crystal, space group, system, theory, remark, result
Si-terminated C49-TiSi₂(021) slab with B in a subsurface interstitial position, -, "axes a < c < b, 1.2 B atoms/nm², most stable site 2.37 to 4.73 Å deep", rev-vdW-DF2, the real surface would probably be partly covered by its own adatoms; a host atom moved far off its site, B height above the topmost atoms of the clean surface -3.40 Å; B–Si nearest-neighbour distance 1.98 Å; AIM atomic charge q_B -1.73 e
nickel monosilicide, "Pnma, #62", "isostructural with MnP, axes chosen so that b < a < c, one-dimensional strain normal to (001), lateral dimensions held constant", PBEsol, "not well converged with the k-mesh, so an early peak may not be real; past the first instability in r2SCAN", true stress in tension at 12% strain 19.9 GPa; true stress in tension at 15% strain 21.8 GPa; true stress in tension at 16.9% strain 21.9 GPa